First-principles data

At the PBEsol at r²SCAN's lattice level, a nearest-neighbor Ta_{Hf}–H_{i} pair in polar orthorhombic hafnium oxide (Pca2_1) (charge -1, C1 symmetry) shows a bond length H-Ta (at the defect) of 1.826 Å.